First-principles data

PBEsol gives a sheet of Bi3SbTe6 (+0.8% biaxial strain in its plane) (remark: doubtful) a directionally averaged hole effective mass (harmonic mean) of 0.468 m0. LDA predicts that SnS2 in I-42d has a directionally averaged hole effective mass (harmonic mean) of 0.418 m0. GFN1-xTB (tight binding) gives GeN$_{8}$Si$_{5}$ in Cc (-2.4% uniaxial strain along [100]) (remark: doubtful) a directionally averaged hole effective mass (harmonic mean) of 2.375 m0. PBE predicts that Ge$_{2}$HfN$_{4}$ in Pm (+3% biaxial strain in the (010) plane) (remark: doubtful) has a directionally averaged hole effective mass (harmonic mean) of 1.109 m0. PBEsol gives WTeMo2O12 in Cm (-1.5% biaxial strain in the (001) plane, other dimensions held) (remark: doubtful) a directionally averaged hole effective mass (harmonic mean) of 1.540 m0 and a strain-induced change in total energy of 9.676 meV/atom. RPBE gives O$_{6}$Si$_{2}$Zr in C2 a directionally averaged hole effective mass (harmonic mean) of 4.726 m0. PBE predicts that S$_{3}$Se$_{2}$Zn$_{5}$ in Cm has a directionally averaged hole effective mass (harmonic mean) of 0.308 m0. PBE gives GeMg$_{3}$O$_{4}$ in Cmmm (remark: doubtful) a directionally averaged hole effective mass (harmonic mean) of 1.192 m0. PBEsol gives La$_{2}$O$_{6}$W in Ccce (remark: doubtful) a directionally averaged hole effective mass (harmonic mean) of 1.909 m0. PBE gives Al$_{2}$As$_{2}$In$_{2}$PSb in P1 (P1 order with 67% unlike pairs) (remark: doubtful) a directionally averaged hole effective mass (harmonic mean) of 0.123 m0. PBEsol+D3(BJ) gives MgS$_{2}$SeZn$_{2}$ in P3m1 a directionally averaged hole effective mass (harmonic mean) of 0.343 m0. LDA gives Ga4Al3As7 in Cm (-1.2% biaxial strain in the (100) plane) a directionally averaged hole effective mass (harmonic mean) of 0.157 m0, a strain-induced change in total energy of 3.232 meV/atom and an average in-plane stress (tensile positive) of -1.972 GPa.